{"formula": "copper", "sg": "#225", "case": "atomic nitrogen adsorbed on the (111) surface, N adsorbed at the close-packed B step (triangular microfacet), coordinated to 1 Cu at its base, 2 at its upper edge and 2 in the terrace, one adsorbate every 7.6 Å along the step, unreconstructed stepped (332) with 11.7 Å wide terraces", "xc": "PBEsol", "remark": "not checked against measurements", "E − E(most stable terrace site) [eV]": -0.25}
{"formula": "molybdenum", "sg": "#229", "case": "atomic chlorine adsorbed on the (110) surface, unreconstructed vicinal (5 4 -1) face with terraces 11.5 Å across, ledges along [1-11] decorated with one Cl per 8.1 Å, each binding to 2 Mo of the edge row", "xc": "PBEsol", "remark": "not checked against measurements", "E − E(most stable terrace site) [eV]": -0.30}
{"formula": "Ag", "sg": "Fm-3m", "case": "adsorbed atomic Cl on the (111) surface, unreconstructed, with the A step (close-packed, with a square microfacet), on the vicinal (557) surface with terraces 14.1 Å wide, one Cl per 8.6 Å of step, with Cl at the step, in an hcp hollow, bonded to 2 Ag of the step's edge and 1 Ag of the terrace", "xc": "PBEsol", "remark": "not checked against measurements", "E − E(most stable terrace site) [eV]": -0.16}
{"formula": "Ru", "sg": "P63/mmc", "case": "adsorbed atomic H on the (0001) surface, unreconstructed, with the B step (close-packed, with a triangular microfacet), on the vicinal (01-19) surface with terraces 10.5 Å wide on average, between A and B steps in turn, one H per 8.1 Å of step, with H in the terrace's middle, in an hcp hollow, bonded to 3 Ru of the terrace", "xc": "RPBE on rescaled PBEsol geometries", "remark": "not checked against measurements", "E − E(most stable terrace site) [eV]": 0.08}